Calculations on the band of the O-H stretch of OH bonded to Ge and Hf (one mode per cell) at the reacting site after the step O-H* + HfCl4 → O-HfCl3* + HCl on Ge(100)-(2×1) surface made up of H–Ge–Ge–OH dimers with all OH groups on one side of the row (A$_{cell}$ = 1.3 nm²) with r2SCAN+rVV10 (remark: not checked against measurements; this method's intensities are noisy on Si and Ge, and weak ones by twofold or more; the product may have lower forms) yield an infrared intensity (per cell, field normal to the surface) of 20 km/mol.

Calculations on the aqueous cleavage of the Si-O bond of Si(OH)3-OAl(OH)3⁻ (a cluster model of a silicate of Al) by water (3 further explicit waters, in pure water, an alternative to the lowest path found, associative path) with PBE0-D3(BJ)/SMD//B3LYP-D4 (remark: this method missed its lab check; the metal has fewer neighbors than in many solids, so may react far more easily than its film; the metal may hold too few waters; forms with a further bridge, which can be much lower, were left out) yield a Gibbs energy barrier at 25 °C (largest rise from the reactants or any minimum reached first) of 110.9 kJ/mol.

With harmonic transition-state theory on RPBE//rev-vdW-DF2, we obtain for the reaction CoCp(CO)2* → Co(cyclo[CCHCHCHCH])(CO)2* + H* on Si-terminated CoSi2(111) precovered with 16.1 Si per nm² (lateral cell area: 1.49 nm²) (remark: the barrier may be too high, as the path starts above the reactants' lowest state; the barrier may be too low, as DFT didn't follow the whole path; may be too fast, as any rise to the separated fragments isn't counted) a log10 of the reaction probability per collision from the gas (300 °C) of -15.3.

Calculations on gaseous InCl(AsH3) (name: (arsine)chloroindium) with ωB97M-V//ωB97X-D3(BJ) yield a change in the cation's energy on relaxing from the neutral's geometry of -0.60 eV and a change in the anion's energy on relaxing from the neutral's geometry of -0.12 eV.

Calculations on CO at the clean hexagonal La$_2$O$_3$(0001) surface (molecularly adsorbed at 0.83 per nm²) with r2SCAN+rVV10 yield a net Bader charge on the adsorbate of -0.03 e and a vacuum level shift on adsorption of -0.03 eV.

Calculations on dissolved Cu in MoN [Pnma] (rich limits set by the pure elements or spontaneous vacancies, ignoring other compounds) with optB86b-vdW on r2SCAN geometries (remark: the same calculation in r2SCAN missed its lab check; the perfect host can distort, which makes this less sure; this route is in doubt) yield an equilibrium activation energy of diffusion by Mo vacancies, from its most stable site (Mo-rich) of 3.56 eV and an equilibrium activation energy of diffusion by Mo vacancies, from its most stable site (N-rich) of 2.48 eV.

Calculations on cubic scandium trialuminide [Pm$\bar{3}$m, #221] (0.2 at.% Al-rich) with RPBE + dilute-defect thermodynamics (remark: the same calculation in r2SCAN missed its lab check on diffusion in compounds) yield an effective activation energy at 300 °C of diffusion by the Al vacancy, formation plus migration of 2.35 eV, an effective activation energy at 300 °C of diffusion by the Al antisite-vacancy pair, formation plus migration of 3.08 eV, an effective activation energy at 300 °C of diffusion by the Sc antisite-vacancy pair, formation plus migration of 5.41 eV and an effective activation energy at 300 °C of diffusion by the Sc interstitial, formation plus migration of 5.68 eV.

Calculations on Y-doped wurtzite GaN with Y on 16.7% of cation sites ((0001) film, -2% biaxial strain, Ga$_{40}$Y$_8$N$_{48}$ SQS cell, homogeneous polarization switching via the h-BN-like structure) with DFT (PBEsol) (remark: the same calculation in r2SCAN+rVV10 missed its lab check; real films switch at far lower fields) yield an intrinsic coercive field from the path's steepest slope (forward) of 43.2 MV/cm and an intrinsic coercive field from the path's steepest slope (backward) of 41.6 MV/cm.

With BEEF-vdW on rev-vdW-DF2 geometries, we obtain for an ordered monolayer of the amine C10H6F17N (R-NH2 → RNH2*, R = 1H,1H,2H,2H-perfluorodecyl) on bare anatase TiO2(101) (2.58 molecules per nm², 1 per cell) (remark: this kind of calculation missed its lab check; such changes were mostly too negative) a change in work function on coating (the step in the vacuum level, with no band bending) of -1.23 eV.

With r2SCAN-D4//ωB97X-D3(BJ), we obtain for the gas-phase ion-pair formation e⁻ + RhCp(PF3) → RhCp⁺ + PF3⁻ + e⁻ (remark: not checked against measurements; a ground state's spin is unsure) a thermochemical threshold energy at 0 K of 8.82 eV.

Calculations on the transition state of the gas-phase reaction MoOCl4 + SiH3OH → Mo(OSiH3)(OH)Cl4 (singlet path; second reactant: a molecular model of a lone silanol, in its smallest model; surface modeled: silica) with ωB97X-V yield a magnitude of the imaginary frequency of 1189 cm-1 and a total Hirshfeld charge on the first reactant's atoms of 0.04 e.

With r2SCAN+rVV10, we obtain for a full inhibitor layer of aniline (bound by aniline + OH* → C6H6N* + H2O) on disordered RuO$_2$ layer on Ru(0001), with 3.8 OH per nm² (a model of ruthenium's native oxide) (supercell area 1.57 nm², surface density 3.8 molecules per nm²) (remark: this method missed its lab check on layers' densities and losses; one patch of a glass that a learned potential made; sensitive to the site; the layer with a gap isn't in its best packing) a reaction energy of putting back the most weakly held molecule of -0.62 eV.

Calculations on Me2NNH2 adsorbed on α-cristobalite SiO2(101) with 4.9 single silanols per nm² (coverage 0.61 per nm², intact) with r2SCAN+rVV10 yield a shortest hydrogen bond (O-H···N, from the surface's H to the acceptor) of 1.72 Å, a largest change in N-H bond length on adsorption of 0.011 Å and a largest change in C-N bond length on adsorption of 0.010 Å.

With rev-vdW-DF2, we obtain for the reaction HCHO* → HCO* + H* on Al-terminated Al3Ti(110) (remark: not checked against measurements) a reaction energy (each species adsorbed separately) of 0.47 eV.

Calculations on the reaction SiMe3Cl → SiMe3* + Cl* (SiMe3Cl = chlorotrimethylsilane) on clean (0001) facet of Ru (slab cell with a surface area of 1.01 nm²) with r2SCAN+rVV10 (remark: not checked against measurements) yield a reaction energy (from the separated reactants to the adsorbed products, with the surface annealed) of -2.29 eV.

With harmonic transition-state theory on RPBE//rev-vdW-DF2, we obtain for the reaction C2H4* → 2 CH2* on Si-terminated hexagonal MoSi2(10-11) (remark: a much lower path may exist) a log10 of the forward rate constant in s⁻¹ (200 °C) of -5.2, a log10 of the forward rate constant in s⁻¹ (300 °C) of -2.0, a log10 of the forward rate constant in s⁻¹ (400 °C) of 0.3, a log10 of the backward rate constant in s⁻¹ (300 °C, per site at unit coverages) of -3.6 and a log10 of the reaction probability per collision from the gas (300 °C) of -11.7.

Calculations on a Cl atom (bonded to Si of the surface; one of 2 alike) of reacted HfCl4 (split into Cl2Hf (on Si) and 2 × Cl (on Si)) on bare Si(100) p(2×2) surface with tilted dimers (at a coverage of 0.85/nm²) with r2SCAN ΔSCF on r2SCAN+rVV10 geometries (remark: its lab check passed, but had no case like this; other products may be lower) yield a core-level Cl 2p3/2 binding energy (from the vacuum level of the adsorbate-free surface, calibrated to one measured line) of 203.92 eV.

Calculations on a C atom (bonded to 3 H and C; one of 2 alike) of intact adsorbed AlMe2(OiPr) on bare TiN(100) (coverage 0.86 per nm²) with PBEsol ΔSCF on r2SCAN+rVV10 geometries (remark: not checked against measurements; the hole is probably overscreened in this small cell) yield a core-level C 1s binding-energy shift (relative to C bonded to 3 H and C in gaseous AlMe2(OiPr), after adding the adsorbate-free surface's work function) of -1.57 eV.

Calculations on La-doped wurtzite Al$_{0.67}$Sc$_{0.33}$N with La on 8.33% of cation sites ((0001) film, -2% biaxial strain, one Al$_{28}$Sc$_{16}$La$_4$N$_{48}$ SQS) with DFT-LDA (remark: not checked against measurements) yield a lattice constant a of 3.242 Å and a lattice constant c of 5.143 Å.

Calculations on a barium-for-hafnium substitution in monoclinic hafnium oxide [P2$_1$/c, #14] (M$_{tot}$ = 1 μ_B at q = +1, M$_{tot}$ = 0 μ_B at q = 0) with DD-r2SCAN yield a transition level above valence band (+1/0) of 1.20 eV and a transition level below conduction band (+1/0) of 5.38 eV.

With a collision-limit estimate on r2SCAN-D4//PBE0-D3(BJ), we obtain for the gas-phase reaction Co(iPr-amd)2 → Co(iPr-amd) + iPr-amd (iPr-amd: N,N'-diisopropylacetamidinato) (remark: not checked against measurements) a log10 of an upper bound on the high-pressure rate constant in s⁻¹ (200 °C) of -23.2, a log10 of an upper bound on the high-pressure rate constant in s⁻¹ (300 °C) of -15.5 and a log10 of an upper bound on the high-pressure rate constant in s⁻¹ (400 °C) of -10.0.

Calculations on an isolated pair of neutral B and Pb atoms (lowest electronic state found) with scalar-relativistic r2SCAN yield a highest occupied orbital energy (1.1 Å apart) of -5.99 eV, a highest occupied orbital energy (1.2 Å apart) of -5.94 eV, a highest occupied orbital energy (1.3 Å apart) of -5.82 eV, a highest occupied orbital energy (1.4 Å apart) of -5.66 eV, a highest occupied orbital energy (1.5 Å apart) of -5.48 eV and a highest occupied orbital energy (1.6 Å apart) of -5.29 eV.

With rev-vdW-DF2 with HSE06 band edges, we obtain for a manganese-for-aluminum substitution in monoclinic Al7 In1 N8 [Cm, #8] (chemically ordered alloy, 4b position with a first shell of 4 N at a mean radius of 1.90 Å, each μ fixed at its elemental-phase value) (remark: not checked against measurements) a formation energy with Fermi level in mid gap of 3.33 eV and a most stable charge with Fermi level in mid gap of 0.00 e.

Calculations on SrZrO$_3$ (perovskite, 8 f.u. cell, 6 Ca in place of Sr) (stress-free P21/m structure, one SQS configuration) with r2SCAN+rVV10 (remark: not checked against measurements) yield a largest displacement of O from its ideal site of 0.65 Å.